First-principles data

amorphous SnO2, reaction Sn-O + H2O → Sn-OH + H-O of one molecule with one Sn-O bond, mean over 3 typical bonds by rev-vdW-DF2 on r2SCAN+rVV10 geometries (remark: barely checked against measurements; a learned potential made the glass; probably about 0.2 eV too low, to judge by coupled cluster on molecules; the search is unsure in glasses with a metal; many such bonds gave no path; at some sites the attacked bond doesn't fully break; at some sites it includes a lasting rearrangement of the glass) → barrier height ΔE‡ relative to the infinitely separated molecule and glass 2.09 eV
a-SiO2 with OH:Si = 1:6 (Si36O75H6 cell), reaction Si-O + CH3OH → Si-OCH3 + H-O of one molecule with one Si-O bond, attack at the Si of one SiO4 unit, 1.61 Å bond picked for low final-state energy, leaving O shared by 2 Si with a bridging angle of 141° by rev-vdW-DF2 on r2SCAN+rVV10 geometries (remark: barely checked against measurements; the glass is a bond-switching model; probably about 0.2 eV too low, to judge by coupled cluster on molecules) → barrier height ΔE‡ relative to the infinitely separated molecule and glass 0.46 eV, barrier height from the molecule's lowest-energy configuration adjacent to the bond 0.74 eV
amorphous As2Se3, reaction As-As + HF → As-F + H-As of one molecule with one As-As bond, at one 2.57 Å bond picked for a low transition state, with the attacked As bonded to 2 Se and 1 As, and the leaving As to 2 Se and 1 As at angles of 93° and 104° to the bond by r2SCAN on r2SCAN+rVV10 geometries (remark: barely checked against measurements; a learned potential made the glass; other bonds change too; probably about 0.2 eV too low, to judge by coupled cluster on molecules; the highest of 2 saddles) → barrier height ΔE‡ relative to the infinitely separated molecule and glass 1.01 eV, barrier height from the molecule's lowest-energy configuration adjacent to the bond 1.21 eV
amorphous Si40O70 cell representing SiOₓ at x = 1.75, reaction Si-O + HBr → Si-Br + H-O of one molecule with one Si-O bond, attack at the Si of one SiO4 unit, 1.64 Å bond picked for low final-state energy, leaving O shared by 2 Si with a bridging angle of 128° by r2SCAN on r2SCAN+rVV10 geometries (remark: barely checked against measurements; the glass is a bond-switching model; other bonds change too; probably about 0.2 eV too low, to judge by coupled cluster on molecules; a higher saddle may lie on the way) → barrier height ΔE‡ relative to the infinitely separated molecule and glass 2.86 eV, barrier height from the molecule's lowest-energy configuration adjacent to the bond 2.66 eV
HfSiO4 (amorphous), reaction Si-O + CH3OH → Si-OCH3 + H-O of one molecule with one Si-O bond, attack on Si with 4 O ligands, at one bond of length 1.6 Å selected for a low TS, leaving O attached to 1 Si and 1 Hf at 151° relative to the bond by rev-vdW-DF2 on r2SCAN+rVV10 geometries (remark: barely checked against measurements; a learned potential made the glass; probably about 0.2 eV too low, to judge by coupled cluster on molecules; the search is unsure in glasses with a metal; the attacked bond doesn't fully break) → barrier height ΔE‡ relative to the infinitely separated molecule and glass 0.44 eV
amorphous Si44O66 cell representing SiOₓ at x = 1.5, reaction Si-Si + HCl → Si-Cl + H-Si of one molecule with one Si-Si bond, at one representative 2.33 Å bond, attacked Si coordinated to 3 O and 1 Si, leaving Si coordinated to 1 O and 3 Si at 104°, 108° and 114° to that bond by r2SCAN+rVV10 (remark: barely checked against measurements; the glass is a bond-switching model; other bonds change too; probably about 0.2 eV too low, to judge by coupled cluster on molecules) → barrier height ΔE‡ relative to the infinitely separated molecule and glass 1.53 eV, barrier height from the molecule's lowest-energy configuration adjacent to the bond 1.76 eV
hydrogenated amorphous SiC with 42 atomic percent hydrogen (simulated as Si40C44H60), reaction Si-H + HBr → Si-Br + H2 of one molecule with one Si-H bond, at one 1.49 Å Si–H bond selected for a low transition-state energy, attacked Si coordinated by 1 H and 3 C, leaving H by 1 Si by PBE0-D3(BJ) on r2SCAN+rVV10 geometries (remark: barely checked against measurements; the glass is a bond-switching model; probably about 0.2 eV too low, to judge by coupled cluster on molecules) → barrier height ΔE‡ relative to the infinitely separated molecule and glass 0.54 eV, barrier height from the molecule's lowest-energy configuration adjacent to the bond 0.66 eV
hydrogen-free silicon oxycarbide glass with 9 atomic percent carbon (simulated as Si42C10O64), reaction Si-O + HBr → Si-Br + H-O of one molecule with one Si-O bond, attack at the Si of one SiO4 unit, 1.67 Å bond picked for low final-state energy, leaving O shared by 2 Si with a bridging angle of 133° by rev-vdW-DF2 on r2SCAN+rVV10 geometries (remark: barely checked against measurements; the glass is a bond-switching model; probably about 0.2 eV too low, to judge by coupled cluster on molecules) → barrier height ΔE‡ relative to the infinitely separated molecule and glass 0.32 eV, barrier height from the molecule's lowest-energy configuration adjacent to the bond 0.82 eV
Zn2SiO4 (amorphous), reaction Zn-O + HF → Zn-F + H-O of one molecule with one Zn-O bond, reaction at one typical 1.95 Å bond, where the attacked Zn has 4 O ligands and the departing O binds 1 Si and 2 Zn at 109° and 135° to that bond by r2SCAN+rVV10 (remark: barely checked against measurements; a learned potential made the glass; other bonds change too; probably about 0.2 eV too low, to judge by coupled cluster on molecules; the search is unsure in glasses with a metal; the attacked bond doesn't fully break; a higher saddle may lie on the way) → barrier height ΔE‡ relative to the infinitely separated molecule and glass 0.56 eV
Si4O5N2 (amorphous), reaction Si-O + HBr → Si-Br + H-O of one molecule with one Si-O bond, a single typical 1.61 Å bond between the attacked Si (bound to 3 O, 1 N) and the leaving O (bound to 2 Si, bond angle 149°) by rev-vdW-DF2 on r2SCAN+rVV10 geometries (remark: barely checked against measurements; a learned potential made the glass; probably about 0.2 eV too low, to judge by coupled cluster on molecules; the attacked bond doesn't fully break) → barrier height ΔE‡ relative to the infinitely separated molecule and glass 2.12 eV, barrier height from the molecule's lowest-energy configuration adjacent to the bond 0.63 eV
Si36F8O68 model of FSG (SiOF) containing 7 atom % F, reaction Si-O + HBr → Si-Br + H-O of one molecule with one Si-O bond, at one 1.59 Å bond picked as typical, with the attacked Si bonded to 1 F and 3 O, and the leaving O to 2 Si at an angle of 153° to the bond by PBE0-D3(BJ) on r2SCAN+rVV10 geometries (remark: barely checked against measurements; the glass is a bond-switching model; probably about 0.2 eV too low, to judge by coupled cluster on molecules; the attacked bond doesn't fully break) → barrier height ΔE‡ relative to the infinitely separated molecule and glass 1.71 eV, barrier height from the molecule's lowest-energy configuration adjacent to the bond 1.91 eV
hydrogenated amorphous silicon carbonitride (SiCN:H) with 21% H (modelled as Si46N32C26H28), reaction Si-N + HCl → Si-Cl + H-N of one molecule with one Si-N bond, lowest found in a search over such bonds by r2SCAN+rVV10 (remark: barely checked against measurements; the glass is a bond-switching model; this glass's gap and easiest reactions may be those of defects; probably about 0.2 eV too low, to judge by coupled cluster on molecules; the molecule may have easier ways to react; the attacked bond doesn't fully break) → barrier height ΔE‡ relative to the infinitely separated molecule and glass -0.42 eV
WO3 (amorphous), reaction W-O + H2S → W-SH + H-O of one molecule with one W-O bond, at one 1.7 Å bond picked for a low product, with the attacked W bonded to 4 O, and the leaving O to 1 W by r2SCAN on r2SCAN+rVV10 geometries (remark: barely checked against measurements; a learned potential made the glass; its cells are open ones, with large voids; probably about 0.2 eV too low, to judge by coupled cluster on molecules; the search is unsure in glasses with a metal; the attacked bond doesn't fully break) → barrier height ΔE‡ relative to the infinitely separated molecule and glass 0.61 eV
amorphous AlN, reaction Al-N + H2S → Al-SH + H-N of one molecule with one Al-N bond, lowest found in a search over such bonds by r2SCAN+rVV10 (remark: barely checked against measurements; a learned potential made the glass; probably about 0.2 eV too low, to judge by coupled cluster on molecules; the search is unsure in glasses with a metal; the molecule may have easier ways to react; the attacked bond doesn't fully break) → barrier height ΔE‡ relative to the infinitely separated molecule and glass 1.87 eV
organosilicate glass (SiCOH) with CH2 as a quarter of its bridges (modelled as Si32C16O48H32), reaction Si-C + H2S → Si-SH + H-C of one molecule with one Si-C bond, at one 1.84 Å bond picked as typical, with the attacked Si bonded to 3 O and 1 C, and the leaving C to 2 H and 2 Si at angles of 110°, 110° and 110° to the bond by r2SCAN on r2SCAN+rVV10 geometries (remark: barely checked against measurements; the glass is a bond-switching model; other bonds change too; probably about 0.2 eV too low, to judge by coupled cluster on molecules) → barrier height ΔE‡ relative to the infinitely separated molecule and glass 2.85 eV, barrier height from the molecule's lowest-energy configuration adjacent to the bond 3.09 eV